Compound  Case  Theory  Remark  Result
p(2×2) asymmetric-dimer model of clean Si(100)  recoil ejection of Si from the surface, primary knock-on atom: outermost Si with 3 Si–Si bonds to the surface, 8.431 eV along the outward normal, 1.18 nm² simulation cell, 0 K, one trajectory  r2SCAN molecular dynamics  -  gain in potential energy (at 76.47 fs) 6.35 eV; gain in potential energy (at 93.85 fs) 6.64 eV; gain in potential energy (at 112.26 fs) 6.86 eV
initially bare Cu(111), after adding 9.1 Cl per nm²  one impact of a neutral 25 eV Ar atom, incident along the normal, on a line that passes 0.30 Å from Cu 0.5 Å below the top and 1.30 Å from Cu 2.5 Å below the top, slab at 0 K, depths below the host's highest atom, negative above it  r2SCAN molecular dynamics  one trajectory, not a mean  gain in potential energy (at 1.2 fs) -0.06 eV; gain in potential energy (at 7.1 fs) -0.03 eV; gain in potential energy (at 13 fs) 0.11 eV; gain in potential energy (at 19 fs) 0.62 eV; gain in potential energy (at 25.1 fs) 4.81 eV; gain in potential energy (at 30.8 fs) 16.23 eV
clean (100) surface of tungsten  one impact of a neutral 15 eV He atom, normal incidence, impact parameters 1.36 Å to top-layer W and 1.23 Å to W at depth 1.5 Å, slab at 0 K, depth measured from the topmost host atom, positive inward  r2SCAN molecular dynamics  one trajectory, not a mean  gain in potential energy (at 16.3 fs) 8.44 eV; gain in potential energy (at 17.7 fs) 11.42 eV; gain in potential energy (at 27.6 fs) 7.30 eV; gain in potential energy (at 36.8 fs) 1.66 eV; gain in potential energy (at 42.1 fs) 0.76 eV; gain in potential energy (at 49.8 fs) 0.79 eV
slab of Si$_{0.5}$Ge$_{0.5}$(100)-(2×1) with each dimer atom capped by a single H and HCl subsequently added at an areal density of 2.4 nm⁻²  recoil ejection of SiCl3 from the surface, single 3.928 eV recoil event, entire SiCl$_{3}$ fragment knocked perpendicularly away from the surface, initially held by 1 Si–Ge bond with its Si atom 1.08 Å lower than the highest atom, lateral cell area 1.22 nm², 0 K  r2SCAN molecular dynamics  -  gain in potential energy (at 22.79 fs) 0.53 eV; gain in potential energy (at 46.99 fs) 1.25 eV; gain in potential energy (at 77.79 fs) 2.08 eV; gain in potential energy (at 119.59 fs) 2.82 eV; gain in potential energy (at 185.59 fs) 3.32 eV
rearranged form of bare monoclinic HfO2(001)  recoil ejection of O from the surface, 10.43 eV O recoil perpendicular to and away from the surface, outermost site, 2 O–Hf surface bonds, cell area 1.06 nm², 0 K, one run  r2SCAN molecular dynamics  -  gain in potential energy (at 4.94 fs) 1.87 eV; gain in potential energy (at 10.77 fs) 5.14 eV; gain in potential energy (at 17.06 fs) 7.15 eV; gain in potential energy (at 26.51 fs) 8.22 eV; gain in potential energy (at 38.19 fs) 8.90 eV; gain in potential energy (at 52.41 fs) 9.35 eV
clean (111) surface of platinum  one impact of a neutral 6.8 eV Xe atom, 45° off normal, 0 K slab, initial line of flight 1.34 and 1.03 Å from two Pt atoms of the top layer, depth z positive into the slab from the outermost host atom  r2SCAN molecular dynamics  one trajectory, not a mean  gain in potential energy (at 133.1 fs) 2.92 eV; gain in potential energy (at 193.1 fs) 2.17 eV; gain in potential energy (at 250.3 fs) 2.17 eV; gain in potential energy (at 278.4 fs) 1.92 eV; gain in potential energy (at 335.1 fs) 1.18 eV; gain in potential energy (at 376.2 fs) 0.85 eV
graphite(0001)  one impact of a neutral 5 eV Ar atom, incident at 60° from the normal, on a line that passes 1.42 Å from C at the top and 1.17 Å from C at the top, slab at 0 K, depths below the host's highest atom, negative above it  r2SCAN molecular dynamics  the total energy wasn't well conserved; one trajectory, not a mean  gain in potential energy (at 72.8 fs) 1.00 eV; gain in potential energy (at 88.4 fs) 0.85 eV; gain in potential energy (at 104 fs) 0.71 eV; gain in potential energy (at 119.6 fs) 0.65 eV; gain in potential energy (at 150.7 fs) 0.56 eV; gain in potential energy (at 166.3 fs) 0.51 eV
amorphous SiO2 with 4.1 Si-CH3 per nm²  one impact of a neutral 25 eV Ar atom, incident along the normal, aimed at a point 0.1 Å from the highest Si atom, on a line that passes 1.28 Å from H 1.7 Å above the top and 1.40 Å from C 0.8 Å above the top, slab at 0 K, depths below the host's highest atom, negative above it  r2SCAN molecular dynamics  the total energy wasn't well conserved; one trajectory, not a mean; a learned potential made the glass  gain in potential energy (at 1.2 fs) -0.01 eV; gain in potential energy (at 7.1 fs) 0.07 eV; gain in potential energy (at 13 fs) 0.61 eV; gain in potential energy (at 19.1 fs) 2.09 eV; gain in potential energy (at 25.5 fs) 4.16 eV; gain in potential energy (at 34.3 fs) 11.06 eV
rearranged form of bare β-Ga2O3(010)  recoil ejection of O from the surface, kick along the outward normal to the O atom, which has 2 O-Ga bonds to the surface and is outermost, 1.37 nm² cell at 0 K, one trajectory after a recoil of 8.276 eV  r2SCAN molecular dynamics  -  gain in potential energy (at 5.54 fs) 1.36 eV; gain in potential energy (at 11.92 fs) 3.54 eV; gain in potential energy (at 19.72 fs) 4.76 eV; gain in potential energy (at 28.7 fs) 5.38 eV; gain in potential energy (at 40.56 fs) 5.88 eV; gain in potential energy (at 53.91 fs) 6.27 eV